Calculations on HgGeAsBr in P3m1 with r2SCAN+rVV10 yield a mean Bader charge (Hg) of 0.26 e, a mean Bader charge (Ge) of 0.43 e, a mean Bader charge (As) of -0.27 e and a mean Bader charge (Br) of -0.43 e.